We ran r²SCAN on an O atom (bonded to 3 Ga; 3.78 Å from the defect) at interstitial H (charge +1; as a hydroxyl; nearest metals Ga at 2.4 Å, In at 2.6 Å, In at 2.9 Å, Zn at 3.0 Å and Ga at 3.1 Å) in In-Ga-Zn oxide (amorphous, 2:3:1 metal atomic ratio) (remark: such values missed their lab check; a learned potential made the glass; includes a lasting rearrangement of the glass) and found that its C_Q (e²qQ/h) of ¹⁷O is 5.85 MHz and its electric field gradient asymmetry parameter is 0.42.

When an O atom (bonded to 1 In and 2 Ga; to 1 In, 2 Ga and 1 Zn without the defect; 1.90 Å from the defect) at interstitial H (charge +1; as a hydroxyl; nearest metals Ga at 2.4 Å, In at 2.6 Å, In at 2.7 Å, In at 2.9 Å and In at 3.0 Å) in In-Ga-Zn oxide (amorphous, 1:2:1 metal atomic ratio) is calculated with r²SCAN (remark: such values missed their lab check; a learned potential made the glass; the sign means little, as η is near 1), the C_Q (e²qQ/h) of ¹⁷O is 3.86 MHz and the electric field gradient asymmetry parameter is 0.95.